crystal & symmetry & system & functional & remark & result \\
\hline
LiMgPtSb & F-43m & (110) surface, 6.9 Å film & rMS-RPBEl & doubtful: it includes the strain energy of another functional's geometry & surface energy σ 0.56 J/m² \\
Zr2InN & - & (11-20) thin film, approximately 10 Å thick, indexed in the ordered unit cell, with Al on the outermost In sites & HSE06 hybrid DFT & - & work function 3.18 eV \\
Ni2AuIn2 & P3m1 & Pt at the Au position (6-fold site), on 1 of 6 sublattice sites & HSE06 hybrid DFT & - & electronic DOS in a window of about ±0.4 eV centered on the Fermi energy 0.403 states/eV per atom \\
TaRh (001) surface & P4/nmm & film thickness 11.9 Å & PBEsol+SOC & - & electronic DOS in a window of about ±0.2 eV centered on the Fermi energy 1.056 states/eV per atom \\
Fe4PtPd2Ni3 & P4mm & - & HSE06 hybrid DFT & - & electronic DOS in a window of about ±0.2 eV centered on the Fermi energy 0.426 states/eV per atom; spin polarisation of the electronic states near the Fermi level -45.53 %; largest atomic spin magnetic moment 3.421 Bohr magnetons \\
FeAlO4 & I41md & - & r2SCAN meta-GGA & not the ground state & largest atomic spin magnetic moment 2.272 Bohr magnetons \\
NbV2C2 & R-3m & neutral vacancy on the vanadium sublattice, supercell size: 35 atoms, reference: pure elements & rev-vdW-DF2 & doubtful: it includes the strain energy of another functional's geometry & defect formation enthalpy ΔHf 4.02 eV \\
Zr3TiSeTe7 & P3m1 & neutral Zr vacancy (site 3 of 3), 36-atom cell, from the pure elements & GAM & doubtful: it includes the strain energy of another functional's geometry & defect formation enthalpy ΔHf 3.07 eV \\
SrCo2N2 & I4/mcm & - & r2SCAN+rVV10 & - & cell volume per atom 14.7 Å³ per atom \\
FePt2Au & R-3m & - & DFT (PBEsol) & - & C12 173.2 GPa; C13 155.7 GPa; C33 312.9 GPa; C44 38.91 GPa; largest atomic spin magnetic moment 2.985 Bohr magnetons; isotropic Poisson ratio (VRH) 0.367 \\
TiAu & - & (100) thin film, film thickness ~14 Å & HSE06 hybrid DFT & doubtful & work function 4.28 eV \\
Fe3Al & Cmcm & - & PBEsol+DMFT & - & largest lasting magnetic moment of any d shell in the paramagnetic regime 1.384 Bohr magnetons; max. instantaneous d moment 2.138 Bohr magnetons; ratio of the quasiparticle effective mass to the band mass 3.392 \\
Mo2Ru5 & R-3m & (10-11) surface, 9.3 Å film & r2SCAN meta-GGA & - & electronic DOS in a window of about ±0.2 eV centered on the Fermi energy 1.218 states/eV per atom \\
Ti3Ta3Ge4 & Amm2 & - & DFT-LDA & - & theoretical band gap 0.00 eV \\
Hf2TaMoSi2 (010) surface & Pmc21 & film thickness 16.5 Å & HISS & - & work function 4.01 eV \\
Zn4As2Se & Cmcm & Ge at the As position (6-fold site), on 1 of 8 sublattice sites & HSE06 hybrid DFT & - & theoretical max. energy gap near EF 0.761 eV; theoretical highest occupied to lowest unoccupied eigenvalue gap 0.000 eV \\
Sr3Al2SnGe (100) surface & Imm2 & film thickness 6.5 Å & v2-sregTM & - & electronic DOS in a window of about ±0.2 eV centered on the Fermi energy 0.638 states/eV per atom \\
Ni5Cu3In4 & P3m1 & Sn at the In position (next to 3 Cu, 3 In and 8 Ni), on 1 of 12 sublattice sites & BEEF-vdW & - & electronic DOS in a window of about ±0.4 eV centered on the Fermi energy 0.544 states/eV per atom \\
kotulskite (PdTe) & P63/mmc & Hf substituting for Pd, 1 in 16 & AM05 & doubtful: it includes the strain energy of another functional's geometry & substitution energy -0.33 eV \\
Pt2S2SeTe & P3m1 & - & vdW-DF3-opt1 & - & electronic DOS in a window of about ±0.4 eV centered on the Fermi energy 0.265 states/eV per atom \\
MgHg2SSe2 & Cmc21 & - & HSE12 & - & electron effective mass 0.13 m_0 \\
Pt3NiAl5 & P3m1 & Ga substituting for Al (site 4 of 5), 1 in 20 & DFT (PBEsol) & - & substitution energy 0.45 eV \\
WMo14Al & P4/mmm & - & r2SCAN meta-GGA & - & electronic DOS in a window of about ±0.4 eV centered on the Fermi energy 0.543 states/eV per atom \\
tetragonal LaOBiS2 & - & - & r2SCAN+D3(BJ) & - & cell volume per atom 22.7 Å³ per atom \\